r²SCAN+rVV10 predicts that Cd₃Zn₂S₂Te₃ [Imm2, orthorhombic] has a computed bandgap of 1.1 eV. MACE-MPA-0 (machine-learned potential) predicts that a zinc-on-lithium substitution (Zn_Li) in B3 LiCl (1/27 substitution) has a ΔE_sub of 2.3 eV. r2SCAN meta-GGA predicts that a cobalt-on-germanium substitution (Co_Ge) (8-fold site) in Ca₅Ge₃O [Fmmm, orthorhombic] (1/12 substitution) has a ΔE_sub of 2.6 eV. rVV10 predicts that NbWSe4 [Pmma] has a bulk modulus K of 49 GPa. GGA-PBEsol gives neutral iron on the germanium site (Fe_Ge) in HfFeGe [P4/nmm, tetragonal] (supercell size: 24 atoms) a spin polarisation near the Fermi level of -12.80 %, a total spin moment per cell of 2.974 μB and a maximum local spin moment of 1.243 μB. HSE06 hybrid DFT predicts that a silicon-on-aluminum substitution (Si_Al) in PtPdAl [Pnma, orthorhombic] (1/8 substitution) has a density of states N(E) averaged over approximately EF ± 0.4 eV of 0.263 states/eV per atom. TASK gives Na2CdSiSe2S2 [C2] a harmonic mean of the directional hole effective masses of 1.019 mₑ. HSE12 predicts that a zinc-on-copper substitution (Zn_Cu) in VAu₆Cu [Pmmm, orthorhombic] (1/4 substitution) has a density of states N(E) averaged over approximately EF ± 0.4 eV of 0.283 states/eV per atom, a total spin moment per cell of 0.000 μB and a maximum local spin moment of 2.636 μB. DFT-LDA gives the (010) facet of Y₂PtGa₂ [C2/m, monoclinic] (8.5 Å thick film) (remark: doubtful: the cells may differ in a second way, such as a distortion that only some of them made, so their differences needn't come from the stated change) an E_vac − EF of 3.6 eV. GGA-PBEsol predicts that the (001) facet of Cs₂AgCl [Cmcm, orthorhombic] (19.5 Å thick film) has a surface energy σ of 0.2 J/m². GGA-PBEsol predicts that a manganese-on-bismuth substitution (Mn_Bi) (site 1 of 2) in monoclinic BaBiO₃ [C2/m, monoclinic] (1/6 substitution) has a density of states N(E) averaged over approximately EF ± 0.4 eV of 0.157 states/eV per atom, a spin polarisation near the Fermi level of 14.25 %, a total spin moment per cell of 3.306 μB and a maximum local spin moment of 2.673 μB. DFT-LDA gives Cs₂NaLaBr₂Cl₄ [I4/mmm, tetragonal] a formation energy from the elements of -2.3 eV atom⁻¹.